Simulation summary

- an extra Al atom in organosilicate glass (SiCOH) with CH2 as a quarter of its bridges, charge +3, Fermi level at mid-gap, mean over cells' lowest sites: PBEsol on r2SCAN geometries (remark: not checked against measurements; the glass is a bond-switching model) solution energy with bulk aluminum as the reference state 5.80 eV, insertion energy relative to an isolated Al atom 1.99 eV